Computed values

According to DFT-PBEsol, In6TaVO8 (Pmm2) (-0.8% biaxial strain in the (001) plane) has an average volume per atom of 19 A^3/atom. At the DFT-PBEsol level, TiNiPb (F-43m) (on the lattice of TiPtPb) shows a largest local spin magnetic moment μ<sub>spin</sub> of 0.000 μB, a Poisson's ratio (Hill) of 0.228, a speed of sound (longitudinal, polycrystalline) of 3.620 km s⁻¹, a S-wave velocity of the polycrystalline material of 2.149 km s⁻¹ and a Debye temperature (elastic) of 259.2 K. According to DFT-r2SCAN, cubic ScCd<sub>2</sub>Zn (Fm-3m) has an elastic constant C<sub>44</sub> of 46.02 GPa, a Poisson's ratio (Hill) of 0.349, a speed of sound (longitudinal, polycrystalline) of 3.917 km s⁻¹, a S-wave velocity of the polycrystalline material of 1.885 km s⁻¹ and a Debye temperature (elastic) of 236.1 K. At the MEAM (force field) level, orthorhombic TiPd<sub>3</sub> (Pmmn) (biaxial ε<sub>∥</sub> = +1.5%, (001) plane) shows an E(ε) − E(0) of 5.023 meV per atom and a mean in-plane stress σ<sub>∥</sub> (positive = tensile) of 3.519 GPa. According to DFT-PBEsol, cubic WRh<sub>7</sub> (Fm-3m) has a DOS near E<sub>F</sub> (about ±0.2 eV) of 0.910 states/eV per atom, a modulus of rigidity (Hill average) of 177.4 GPa, a polycrystalline Young's modulus (Hill) of 446.4 GPa, an elastic constant C<sub>11</sub> of 483.6 GPa, an elastic constant C<sub>12</sub> of 219.4 GPa and an elastic constant C<sub>44</sub> of 216.1 GPa. At the DFT (LDA) level, monoclinic Mg<sub>2</sub>Hg<sub>2</sub>Se<sub>3</sub>S (Pm) (remark: doubtful: it includes the strain energy of another functional's geometry) shows a formation energy per atom of -0.7 eV per atom. According to BEEF-vdW, monoclinic PbSn<sub>5</sub>Se<sub>6</sub> (C2/m) has a computed band gap E<sub>g</sub> of 0.0 eV. According to DFT-r2SCAN, monoclinic Zn<sub>4</sub>Sn<sub>3</sub>SiP<sub>8</sub> (C2) (biaxial ε<sub>∥</sub> = -1.2%, (001) plane) (remark: doubtful) has an electron band mass of 0.34 m0. At the DFT (LDA) level, cubic Ag<sub>7</sub>In (Fm-3m) shows a DOS near E<sub>F</sub> (about ±0.2 eV) of 0.210 states/eV per atom. At the rVV10 level, orthorhombic SiClF<sub>3</sub> (Cmc2<sub>1</sub>) (at a pressure of 4 GPa) shows a computed band gap E<sub>g</sub> of 6.0 eV. According to DFT-HSE06, tetragonal Sr<sub>4</sub>Bi<sub>2</sub>Se (I4/mmm) has a computed smallest valence-to-conduction band gap at the same k-point of 0.585 eV and a direction-averaged hole mass m<sub>h</sub> (harmonic mean) of 0.171 m0. At the DFT-r2SCAN level, orthorhombic Ga<sub>4</sub>Al<sub>3</sub>N<sub>3</sub>As<sub>4</sub> (Imm2) (biaxial ε<sub>∥</sub> = +1%, (010) plane) shows an E(ε) − E(0) of 2.224 meV per atom and a mean in-plane stress σ<sub>∥</sub> (positive = tensile) of 2.098 GPa.